Computed values

FeCo4 in C2/m, No. 12 by PET-OMat-S (machine-learned potential) → B0 173 GPa
ordered Ta0.5Nb0.5C in P-6m2, No. 187, neutral Nb-on-Ta antisite, 36 atoms per supercell, pure elements as reference by MACE-MPA-0 (machine-learned potential) → defect formation energy 0.1 eV